DFT results

DFT-LDA predicts that ScAlN2 [P4/mmm] (remark: doubtful: it includes the strain energy of another functional's geometry) has a mixing enthalpy with respect to Fm3̄m ScN and Fm3̄m AlN of 192.1 meV/atom.